Y2Ga3 (Cmcm) by r²SCAN (remark: metallic, and in good metals electrons carry most of the heat) -> B/G 1.37, longitudinal sound velocity 5.12 km s⁻¹, transverse wave speed c_T 3.12 km s⁻¹, average acoustic velocity 3.44 km s⁻¹, T_D 365 K, minimum lattice thermal conductivity 0.80 W/(m·K)